Calculated properties

ordered Cd₀.₇₅Zn₀.₂₅S₀.₂₅Te₀.₇₅(112̄0) slab (R3m, No. 160), 8.8 Å thin film; DFT-LDA; IP: 5.6 eV
In2Ga2P3As (Cm), (010) surface, 8.1 Å film; HSE; theoretical lowest direct bandgap: 2.335 eV
SrBiO3 (C2/c), Te substituting for Bi (site 2 of 2), 1 in 8; r2SCAN+rVV10; substitutional energy: -0.9 eV
YCo₂In(0 0 1) slab (Pmma, No. 51), 21.2 Å thin film; GGA-PBEsol; D(E) averaged from about 0.2 eV below to about 0.2 eV above E_F: 1.336 states/eV per atom; spin polarization ratio near the Fermi energy: -50.55 %; largest on-site spin moment: 1.352 μB